* ordered GeTe0.8S0.2 (No. 44): HSE06 hybrid DFT theoretical smallest direct band-gap energy Eg,dir 0.68 eV
* Al3ScCo2O8 (No. 212): r2SCAN+U theoretical smallest direct band-gap energy Eg,dir 3.94 eV
* Sn2Nb2O7 (I-42d): HSE06 hybrid DFT theoretical smallest direct band-gap energy Eg,dir 1.23 eV
* SmLa2O3I3 (No. 67): r2SCAN meta-GGA (remark: 4f levels left out) theoretical smallest direct band-gap energy Eg,dir 3.97 eV
* Mg10ZnO11HF (No. 160): HSE06 hybrid DFT theoretical smallest direct band-gap energy Eg,dir 4.43 eV
* LiNa2Ge3SeS5 (No. 2): HSE06 hybrid DFT theoretical smallest direct band-gap energy Eg,dir 2.88 eV, ρ_calc 2.89 g/cm³
* Si2O3Cl2 (No. 148): HSE06 hybrid DFT theoretical smallest direct band-gap energy Eg,dir 7.32 eV
* Zn2Ca4Sb2Te3 (No. 164): r2SCAN+rVV10 theoretical smallest direct band-gap energy Eg,dir 0.45 eV